First-principles data

- tetragonal MnFeCo$_3$Pd$_3$ (P4mm): PET-OMat-S (machine-learned potential) lowest zone-center optical phonon frequency (negative if imaginary) 110.2 1/cm
- rhombohedral Li$_2$SbNbO$_6$ (R-3): PET-OMat-S (machine-learned potential) lowest zone-center optical phonon frequency (negative if imaginary) 118.9 1/cm
- trigonal NbSiC$_2$ (P3m1): PET-OMAD-S (machine-learned potential) lowest zone-center optical phonon frequency (negative if imaginary) 52.60 1/cm
- 4H-germanium carbide: PET-OMAD-S (machine-learned potential) lowest zone-center optical phonon frequency (negative if imaginary) 115.0 1/cm